Zn2Sn2Sb3P (P1, triclinic)
functional: PBE0
remark: doubtful: it includes the strain energy of another functional's geometry
energy of mixing from ZnSnSb2 and ZnSnP2 in the I-42d structure: 23.43 meV/atom